ordered Hf₀.₅Zr₀.₅O₂ (Pc), W_Hf–Hᵢ complex, spin magnetic moments of 2 and 1 μB in charge states +1 and 0, respectively, metastable in charge state 0
functional: HSE06 + one-dimensional multiphonon theory
remark: near or past the s-wave limit, so it only shows fast capture; such values missed their lab check badly, and real capture can be far faster
electron trapping cross-section at 300 K, direct multiphonon mechanism, trap charge +1 before capture: 1.3e-13 cm²
electron trapping cross-section at 150 K, direct multiphonon mechanism, trap charge +1 before capture: 2.8e-13 cm²
electron trapping cross-section at 450 K, direct multiphonon mechanism, trap charge +1 before capture: 7.5e-14 cm²
direct multiphonon rate coefficient for electron capture at T = 300 K into the defect with initial charge q = +1: 1.1e-06 cm³/s
E_a of the electron capture cross section around 300 K, defect initially in charge state +1: -0.03 eV

ceria (CeO₂) (Fm3̄m), Sc_Ce center, spin magnetic moments of 2 and 1 μB in charge states +1 and 0, respectively
functional: HISS + one-dimensional multiphonon theory with HSE06 coupling
remark: the same atoms are lower as another defect; the carrier changes its orbital on the way; from an extrapolated curve; other routes probably dominate; such values missed their lab check badly, and real capture can be far faster
electron trapping cross-section at 300 K, direct multiphonon mechanism, trap charge +1 before capture: 2.7e-20 cm²

cubic InP (F4̄3m), Pt_In center, spin magnetic moments of 3 and 2 μB in charge states 0 and -1, respectively
functional: HSE06 + one-dimensional multiphonon theory
remark: the spin is unsure; from an extrapolated curve; other routes probably dominate; such values missed their lab check badly, and real capture can be far faster
direct non-radiative multiphonon capture cross-section for holes at 300 K, defect initially in charge state -1: 4.2e-19 cm²
direct non-radiative multiphonon capture cross-section for holes at 150 K, defect initially in charge state -1: 1.7e-21 cm²
direct non-radiative multiphonon capture cross-section for holes at 450 K, defect initially in charge state -1: 9.9e-18 cm²
hole trapping coefficient at 300 K via direct multiphonon emission, trap charge state -1 prior to capture: 5.9e-12 cm³/s
E_a of the hole-capture cross-section σ_p(T) around 300 K (initial charge state q = -1): 0.21 eV

diamond cubic Si (Fd-3m), In on Si's site next to Te on Si's site, net spin 0 μB at charge +1 and 1 μB at charge 0
functional: DD-r²SCAN + one-dimensional multiphonon theory with HSE06 coupling
remark: depends on the cell's size; from an extrapolated curve; near or past the s-wave limit, so it only shows fast capture; such values missed their lab check badly, and real capture can be far faster
electron trapping cross-section at 300 K, direct multiphonon mechanism, trap charge +1 before capture: 4.4e-14 cm²

4H-SiC, N_C–O_C complex, both defect sites at hexagonal (h) C positions, net magnetization 1 μB in charge state +2 and 0 μB in charge state +1, with charge state +1 in a metastable structure
functional: DD-r²SCAN + one-dimensional multiphonon theory with HSE06 coupling
remark: the pair isn't bound at some charges; such values missed their lab check badly, and real capture can be far faster
direct non-radiative multiphonon capture cross-section for holes at 300 K, defect initially in charge state +1: 1.5e-19 cm²

zinc-blende Si₀.₅Ge₀.₅, P_Si–V_Si complex, chemically ordered alloy, total spin moment of 1 μ_B in the -2 charge state and 0 μ_B in the -3 charge state
functional: HSE06 + one-dimensional multiphonon theory
remark: the same atoms are lower as another defect; such values missed their lab check badly, and real capture can be far faster
electron trapping cross-section at 300 K, direct multiphonon mechanism, trap charge -2 before capture: 7.1e-19 cm²
electron trapping cross-section at 150 K, direct multiphonon mechanism, trap charge -2 before capture: 1.1e-19 cm²
electron trapping cross-section at 450 K, direct multiphonon mechanism, trap charge -2 before capture: 1.5e-18 cm²
direct multiphonon rate coefficient for electron capture at T = 300 K into the defect with initial charge q = -2: 1.5e-11 cm³/s
E_a of the electron capture cross section around 300 K, defect initially in charge state -2: 0.05 eV

cubic CdTe, Ge_Cd center, spin magnetic moments of 0 and 1 μB in charge states +2 and +1, respectively
functional: HISS + one-dimensional multiphonon theory with HSE06 coupling
remark: from an extrapolated curve; other routes probably dominate; such values missed their lab check badly, and real capture can be far faster
electron trapping cross-section at 300 K, direct multiphonon mechanism, trap charge +2 before capture: 2e-17 cm²

monoclinic HfO2 (P21/c), Ba on Hf's site next to Ta on Hf's site, net spin 0 μB at charge -1 and 1 μB at charge -2
functional: r²SCAN + one-dimensional multiphonon theory with HSE06 coupling
remark: such values missed their lab check badly, and real capture can be far faster
electron trapping cross-section at 300 K, direct multiphonon mechanism, trap charge -1 before capture: 3.9e-17 cm²

monoclinic ZrO₂ (P2₁/c), Sr_Zr center, spin magnetic moments of 1 and 0 μB in charge states -1 and -2, respectively
functional: r²SCAN + one-dimensional multiphonon theory with HSE06 coupling
remark: one charge is never the lowest (negative U); the host also self-traps holes; from an extrapolated curve; near or past the s-wave limit, so it only shows fast capture; such values missed their lab check badly, and real capture can be far faster
direct non-radiative multiphonon capture cross-section for holes at 300 K, defect initially in charge state -2: 5.4e-15 cm²

cubic Y₂O₃, Sn_Y center, at the Y site with 6 O neighbors (average distance 2.28 Å), spin moment 1 μB in the 0 charge state and 0 μB in the -1 charge state
functional: HSE06 + one-dimensional multiphonon theory
remark: one charge is never the lowest (negative U); such values missed their lab check badly, and real capture can be far faster
electron trapping cross-section at 300 K, direct multiphonon mechanism, trap charge 0 before capture: 5.6e-15 cm²
electron trapping cross-section at 150 K, direct multiphonon mechanism, trap charge 0 before capture: 3.4e-15 cm²
electron trapping cross-section at 450 K, direct multiphonon mechanism, trap charge 0 before capture: 9.5e-15 cm²
direct multiphonon rate coefficient for electron capture at T = 300 K into the defect with initial charge q = 0: 9e-08 cm³/s
E_a of the electron capture cross section around 300 K, defect initially in charge state 0: 0.03 eV

wurtzite BeO, V_O center, spin magnetic moments of 1 and 0 μB in charge states -1 and -2, respectively
functional: HSE06 + one-dimensional multiphonon theory
remark: one charge is never the lowest (negative U); such values missed their lab check badly, and real capture can be far faster
electron trapping cross-section at 300 K, direct multiphonon mechanism, trap charge -1 before capture: 1.8e-20 cm²
electron trapping cross-section at 150 K, direct multiphonon mechanism, trap charge -1 before capture: 3.7e-22 cm²
electron trapping cross-section at 450 K, direct multiphonon mechanism, trap charge -1 before capture: 1.5e-19 cm²
direct multiphonon rate coefficient for electron capture at T = 300 K into the defect with initial charge q = -1: 2.8e-13 cm³/s
E_a of the electron capture cross section around 300 K, defect initially in charge state -1: 0.14 eV

hexagonal La₂O₃, Oᵢ center, spin magnetic moments of 1 and 0 μB in charge states -1 and -2, respectively
functional: r²SCAN + one-dimensional multiphonon theory with HSE06 coupling
remark: one charge is never the lowest (negative U); the host also self-traps holes; from an extrapolated curve; near or past the s-wave limit, so it only shows fast capture; depends on where the coupling is taken; such values missed their lab check badly, and real capture can be far faster
direct non-radiative multiphonon capture cross-section for holes at 300 K, defect initially in charge state -2: 4e-14 cm²

α-Al2O3 (R-3c), F on O's site next to interstitial H, net spin 1 μB at charge +1 and 0 μB at charge 0
functional: HSE06 + one-dimensional multiphonon theory
remark: one charge is never the lowest (negative U); one vibration describes it poorly; such values missed their lab check badly, and real capture can be far faster
direct non-radiative multiphonon capture cross-section for holes at 300 K, defect initially in charge state 0: 8e-18 cm²
direct non-radiative multiphonon capture cross-section for holes at 150 K, defect initially in charge state 0: 8.4e-18 cm²
direct non-radiative multiphonon capture cross-section for holes at 450 K, defect initially in charge state 0: 9.8e-18 cm²
hole trapping coefficient at 300 K via direct multiphonon emission, trap charge state 0 prior to capture: 6.4e-11 cm³/s
E_a of the hole-capture cross-section σ_p(T) around 300 K (initial charge state q = 0): 0.01 eV

wurtzite AlN (P6₃mc), As_Al center, spin magnetic moments of 1 and 0 μB in charge states +1 and 0, respectively
functional: HSE06 + one-dimensional multiphonon theory
remark: one charge is never the lowest (negative U); one vibration describes it poorly; other routes probably dominate; depends on where the coupling is taken; such values missed their lab check badly, and real capture can be far faster
electron trapping cross-section at 300 K, direct multiphonon mechanism, trap charge +1 before capture: 7.1e-18 cm²
electron trapping cross-section at 150 K, direct multiphonon mechanism, trap charge +1 before capture: 1.1e-17 cm²
electron trapping cross-section at 450 K, direct multiphonon mechanism, trap charge +1 before capture: 7.9e-18 cm²
direct multiphonon rate coefficient for electron capture at T = 300 K into the defect with initial charge q = +1: 1.5e-10 cm³/s
E_a of the electron capture cross section around 300 K, defect initially in charge state +1: -0.01 eV

wurtzite GaN (P63mc), P on N's site next to a vacancy of Ga, net spin 0 μB at charge -1 and 1 μB at charge -2
functional: HISS + one-dimensional multiphonon theory with HSE06 coupling
remark: the same atoms are lower as another defect; a lower electronic state was found; such values missed their lab check badly, and real capture can be far faster
electron trapping cross-section at 300 K, direct multiphonon mechanism, trap charge -1 before capture: 2.9e-18 cm²

β-Si3N4 (P63/m), Ge on Si's site next to P on Si's site, net spin 1 μB at charge 0 and 0 μB at charge -1, in a metastable form at charge -1
functional: HISS + one-dimensional multiphonon theory with HSE06 coupling
remark: one charge is never the lowest (negative U); near or past the s-wave limit, so it only shows fast capture; such values missed their lab check badly, and real capture can be far faster
electron trapping cross-section at 300 K, direct multiphonon mechanism, trap charge 0 before capture: 7.6e-14 cm²

tetragonal SrTiO3 (I4/mcm), Pd on Ti's site, net spin 0 μB at charge 0 and 1 μB at charge -1
functional: HSE06 + one-dimensional multiphonon theory
remark: the carrier changes its orbital on the way; depends on the cell's size; may include a distortion of the host itself; other routes probably dominate; such values missed their lab check badly, and real capture can be far faster
direct non-radiative multiphonon capture cross-section for holes at 300 K, defect initially in charge state -1: 4.5e-19 cm²
direct non-radiative multiphonon capture cross-section for holes at 150 K, defect initially in charge state -1: 2.6e-19 cm²
direct non-radiative multiphonon capture cross-section for holes at 450 K, defect initially in charge state -1: 9.8e-19 cm²
hole trapping coefficient at 300 K via direct multiphonon emission, trap charge state -1 prior to capture: 2.9e-12 cm³/s
E_a of the hole-capture cross-section σ_p(T) around 300 K (initial charge state q = -1): 0.04 eV

hafnon (HfSiO₄), Zn_Hf center, spin magnetic moments of 2 and 1 μB in charge states +2 and +1, respectively
functional: HSE06 + one-dimensional multiphonon theory
remark: the same atoms are lower as another defect; such values missed their lab check badly, and real capture can be far faster
direct non-radiative multiphonon capture cross-section for holes at 300 K, defect initially in charge state +1: 2.9e-22 cm²
direct non-radiative multiphonon capture cross-section for holes at 450 K, defect initially in charge state +1: 1e-20 cm²
hole trapping coefficient at 300 K via direct multiphonon emission, trap charge state +1 prior to capture: 1.8e-15 cm³/s
E_a of the hole-capture cross-section σ_p(T) around 300 K (initial charge state q = +1): 0.26 eV

alpha-quartz SiO2 (P3221), interstitial F, net spin 0 μB at charge +1 and 1 μB at charge 0, in a metastable form at charge +1
functional: HISS + one-dimensional multiphonon theory with HSE06 coupling
remark: the same atoms are lower as another defect; one vibration describes it poorly; from an extrapolated curve; other routes probably dominate; such values missed their lab check badly, and real capture can be far faster
electron trapping cross-section at 300 K, direct multiphonon mechanism, trap charge +1 before capture: 1.4e-15 cm²

cubic GaAs, W_Ga center, spin magnetic moments of 2 and 1 μB in charge states +1 and 0, respectively
functional: DD-r²SCAN + one-dimensional multiphonon theory with HSE06 coupling
remark: the spin is unsure; other routes probably dominate; such values missed their lab check badly, and real capture can be far faster
electron trapping cross-section at 300 K, direct multiphonon mechanism, trap charge +1 before capture: 2.5e-22 cm²

cubic Sc₂O₃, Hᵢ center, spin magnetic moments of 1 and 0 μB in charge states 0 and -1, respectively
functional: HSE06 + one-dimensional multiphonon theory
remark: one charge is never the lowest (negative U); such values missed their lab check badly, and real capture can be far faster
electron trapping cross-section at 300 K, direct multiphonon mechanism, trap charge 0 before capture: 6.1e-23 cm²
electron trapping cross-section at 150 K, direct multiphonon mechanism, trap charge 0 before capture: 9.3e-24 cm²
electron trapping cross-section at 450 K, direct multiphonon mechanism, trap charge 0 before capture: 4.9e-22 cm²
direct multiphonon rate coefficient for electron capture at T = 300 K into the defect with initial charge q = 0: 7e-16 cm³/s
E_a of the electron capture cross section around 300 K, defect initially in charge state 0: 0.11 eV

bixbyite In₂O₃, Mo_In–V_In complex, at In sites with 6 O neighbors (average 2.19 Å) and 6 O neighbors (average 2.19 Å), spin moment 0 μB in the +2 charge state and 1 μB in the +1 charge state, with the +1 charge state in a metastable structure
functional: HSE06 + one-dimensional multiphonon theory
remark: one charge is never the lowest (negative U); other routes probably dominate; such values missed their lab check badly, and real capture can be far faster
electron trapping cross-section at 300 K, direct multiphonon mechanism, trap charge +2 before capture: 6.6e-18 cm²
electron trapping cross-section at 150 K, direct multiphonon mechanism, trap charge +2 before capture: 5.6e-18 cm²
electron trapping cross-section at 450 K, direct multiphonon mechanism, trap charge +2 before capture: 6.9e-18 cm²
direct multiphonon rate coefficient for electron capture at T = 300 K into the defect with initial charge q = +2: 1.7e-10 cm³/s
E_a of the electron capture cross section around 300 K, defect initially in charge state +2: 0.01 eV

ZrSiO₄ (I4₁/amd), V_O center, spin magnetic moments of 1 and 0 μB in charge states -1 and -2, respectively, metastable in charge state -1
functional: r²SCAN + one-dimensional multiphonon theory with HSE06 coupling
remark: the spin is unsure; a lower electronic state was found; the repulsion is overstated; such values missed their lab check badly, and real capture can be far faster
electron trapping cross-section at 300 K, direct multiphonon mechanism, trap charge -1 before capture: 1.8e-21 cm²

rutile GeO2 (P42/mnm), Ni on Ge's site, net spin 0 μB at charge 0 and 1 μB at charge -1
functional: HISS + one-dimensional multiphonon theory with HSE06 coupling
remark: other routes probably dominate; such values missed their lab check badly, and real capture can be far faster
direct non-radiative multiphonon capture cross-section for holes at 300 K, defect initially in charge state -1: 8e-21 cm²

zinc-blende GaP, Ti_Ga center, spin magnetic moments of 0 and 1 μB in charge states +1 and 0, respectively
functional: r²SCAN + one-dimensional multiphonon theory with HSE06 coupling
remark: other routes probably dominate; depends on where the coupling is taken; such values missed their lab check badly, and real capture can be far faster
direct non-radiative multiphonon capture cross-section for holes at 300 K, defect initially in charge state 0: 6.8e-23 cm²

cubic BAs (F-43m), Mn on B's site, net spin 4 μB at charge 0 and 5 μB at charge -1
functional: HSE06 + one-dimensional multiphonon theory
remark: from an extrapolated curve; other routes probably dominate; such values missed their lab check badly, and real capture can be far faster
direct non-radiative multiphonon capture cross-section for holes at 300 K, defect initially in charge state -1: 1.4e-18 cm²
direct non-radiative multiphonon capture cross-section for holes at 150 K, defect initially in charge state -1: 2.9e-20 cm²
direct non-radiative multiphonon capture cross-section for holes at 450 K, defect initially in charge state -1: 1.8e-17 cm²
hole trapping coefficient at 300 K via direct multiphonon emission, trap charge state -1 prior to capture: 2.4e-11 cm³/s
E_a of the hole-capture cross-section σ_p(T) around 300 K (initial charge state q = -1): 0.16 eV

rutile (TiO₂), Hg_Ti center, spin magnetic moments of 0 and 1 μB in charge states +2 and +1, respectively
functional: DD-r²SCAN + one-dimensional multiphonon theory with HSE06 coupling
remark: one charge is never the lowest (negative U); depends on the cell's size; the host also self-traps holes; from an extrapolated curve; other routes probably dominate; such values missed their lab check badly, and real capture can be far faster
direct non-radiative multiphonon capture cross-section for holes at 300 K, defect initially in charge state +1: 6.5e-17 cm²

β-Ga₂O₃ (C2/m), P_O center, O site with 3 Ga ligands, mean bond length 1.87 Å, net spin moment 1 μB when the charge is +2 and 0 μB when it is +1, metastable geometry at charge +2
functional: HISS + one-dimensional multiphonon theory with HSE06 coupling
remark: one charge is never the lowest (negative U); the host also self-traps holes; from an extrapolated curve; the repulsion is overstated; such values missed their lab check badly, and real capture can be far faster
direct non-radiative multiphonon capture cross-section for holes at 300 K, defect initially in charge state +1: 6.8e-21 cm²

B4 ZnO, Mo_Zn center, spin magnetic moments of 0 and 1 μB in charge states +4 and +3, respectively
functional: HSE06 + one-dimensional multiphonon theory
remark: an unsure charge correction; from an extrapolated curve; other routes probably dominate; such values missed their lab check badly, and real capture can be far faster
electron trapping cross-section at 300 K, direct multiphonon mechanism, trap charge +4 before capture: 5e-19 cm²
electron trapping cross-section at 150 K, direct multiphonon mechanism, trap charge +4 before capture: 1.3e-19 cm²
electron trapping cross-section at 450 K, direct multiphonon mechanism, trap charge +4 before capture: 1.3e-18 cm²
direct multiphonon rate coefficient for electron capture at T = 300 K into the defect with initial charge q = +4: 1.2e-11 cm³/s
E_a of the electron capture cross section around 300 K, defect initially in charge state +4: 0.06 eV

rutile SnO₂, Sc_Sn center, spin magnetic moments of 1 and 0 μB in charge states 0 and -1, respectively
functional: HISS + one-dimensional multiphonon theory with HSE06 coupling
remark: the carrier changes its orbital on the way; from an extrapolated curve; near or past the s-wave limit, so it only shows fast capture; such values missed their lab check badly, and real capture can be far faster
direct non-radiative multiphonon capture cross-section for holes at 300 K, defect initially in charge state -1: 1.8e-12 cm²

InGaZnO₄ (P2/m), Al_Zn–V_Zn complex, no cation disorder, net spin moment per supercell 1 μB in charge state 0 and 0 μB in charge state -1
functional: DD-r²SCAN + one-dimensional multiphonon theory with HSE06 coupling
remark: one charge is never the lowest (negative U); the carrier changes its orbital on the way; from an extrapolated curve; near or past the s-wave limit, so it only shows fast capture; such values missed their lab check badly, and real capture can be far faster
direct non-radiative multiphonon capture cross-section for holes at 300 K, defect initially in charge state -1: 8.1e-14 cm²